First-principles data

| Formula | Case | Method | Remark | Molecular adsorption energy (negative if bound) [eV] |
|---|---|---|---|---|
| amorphous HfO2 with 6.7 OH per nm², carrying the product of O-H* + WF6 → O-WF5* + HF | H2 adsorbed, 1.19 nm² cell | rev-vdW-DF2//r²SCAN+rVV10 | not checked against measurements; one patch of a glass that a learned potential made; the precursor's own reaction is doubtful | -0.10 |